DFT results

With r2SCAN, we obtain for Au6 Ca2 Zn3 [R$\bar{3}$c, No. 167] a states at Fermi level with spin-orbit coupling of 0.32 per eV per atom.

Calculations on LiI·2H$_2$O [P$\bar{1}$, No. 2] with r2SCAN+rVV10 shifted to the HSE06 gap yield an onset of direct absorption at 1 per μm of 5.05 eV, a theoretical onset above band gap of 0.06 eV, an onset of direct absorption at 10 per μm of 5.72 eV, a direct absorption at 589 nm of 0.00 per μm and an efficiency of an ideal solar cell 0.5 μm thick by direct absorption of 0.0 %.